Calculated properties

| formula | symmetry | case | functional | remark | result |
|---|---|---|---|---|---|
| N2 Ta1 Ti1 | I4<sub>1</sub>/amd | Co diffusing by the vacancy mechanism, ordered alloy, substitutional on the N site, paired with a N vacancy | r2SCAN meta-GGA | - | cobalt Bader net charge in the minimum-energy state -1.54 e; Co magnetic moment in the lowest-energy configuration 0.0 μB; defect relaxation volume in the ground state 6.7 Å³; closest Co-Ti contact in the lowest-energy structure 2.17 angstrom; closest Co-Ta contact in the lowest-energy structure 2.26 angstrom |
| (111)-oriented CoSi<sub>2</sub> with a bare surface ending in the atomic planes Si, Co, Si | - | surface Co atom (bonded to 7 Si, and to Si of the adsorbate; 0.4 Å below the adsorbate-free surface's top heavy atom) beside intact adsorbed SiH2(NEt2)2, surface coverage 0.91 nm⁻² | r2SCAN on r2SCAN+rVV10 geometries | partly dissociated, with a bond stretched by over 18%; at best metastable, as a reacted form is lower | Co Bader charge (ground state) -1.10 e; net Bader charge of the core-ionized cobalt atom, core-hole charge included -0.83 e |
| elemental ruthenium (Ru) | P6<sub>3</sub>/mmc | substitutional Co on the Ru site at the maximum of the generalized stacking fault energy (GSFE) curve for 1/3[-12-10] slip on the (10-10) plane | r2SCAN meta-GGA | - | cobalt Bader net charge at the nearest site to the fault plane 0.27 e; nearest-neighbor distance of Co on the site nearest the fault plane 2.527 angstrom; QTAIM charge of Co at a site remote from the fault 0.19 e; nearest-neighbor distance of Co far from the fault 2.624 angstrom; V<sub>rel</sub> (far from the fault) -2.3 Å³ |
| one Co atom on free-standing graphene with a 21.8° tilt boundary of pentagons and heptagons | - | where it lands | r2SCAN+rVV10 | - | atoms-in-molecules (AIM) charge on Co 0.49 e; atomic moment of cobalt by Hirshfeld analysis 2.49 μB; net magnetic moment (spin) 2.9 μB; minimum Co–C distance 2.12 angstrom |
| an extra Co atom in amorphous CaMgSi2O6 | - | charge +3, mean over cells' lowest sites | r2SCAN meta-GGA | a learned potential made the glass | atoms-in-molecules (AIM) charge on Co 1.69 e; net magnetic moment (spin) 4 μB |
| one excess Co atom in hydrogenated a-SiN at 20 at.% H | - | q = +1 e, averaged over the simulation cells | r2SCAN meta-GGA | the glass is a bond-switching model | q<sub>Bader</sub>(Co) at the migration saddle 0.69 e; saddle-point net spin moment for migration 2 μB; Co nearest-neighbor distance at the top of the migration barrier 1.89 angstrom; glass strain energy at the top of the migration barrier 0.83 eV |
| Co adatom on free-standing 1L 1H-MoSe<sub>2</sub> with a MoSe6 nanopore (one Mo and all six Se bonded to it absent) | - | in its adsorbed configuration | r2SCAN+rVV10 | - | atoms-in-molecules (AIM) charge on Co 0.26 e; atomic moment of cobalt by Hirshfeld analysis 2.10 μB; net magnetic moment (spin) 3 μB; minimum Co–Se distance 2.35 angstrom; minimum Co–Mo distance 2.43 angstrom |
| C1 N1 Ti2 | I4<sub>1</sub>/amd | diffusion of interstitial Co, ordered alloy | r2SCAN meta-GGA | - | net Bader charge of the Co atom in the transition state 0.12 e; μ(Co) at the transition state 0.0 μB; transition-state relaxation volume 16.2 Å³; d<sub>min</sub>(Co-N) at the TS 1.78 angstrom; d<sub>min</sub>(Co-C) at the TS 1.81 angstrom; d<sub>min</sub>(Co-Ti) at the TS 1.87 angstrom |